Simulation summary

[HSEsol] rhombohedral silver gallium sulfide AgGaS2 (space group R3m, No. 160), constrained to the AgAlS2 lattice: calculated Eg = 1.5 eV [observed: unstrained AgGaS2 (phase not stated): band gap = 2.7 eV (single crystal, approximate)]
[HSE03] orthorhombic Ca2GdIr intermetallic (space group Cmcm, No. 63): calculated Eg = 0.0 eV
[rev-vdW-DF2] monoclinic SbS2 (space group C2/m, No. 12): calculated Eg = 0.9 eV
[MS1] bromellite (BeO), uniaxially strained by -2.4% along [1-100]: calculated Eg = 8.5 eV [observed: unstrained BeO (P63mc): band gap = 10.6 eV]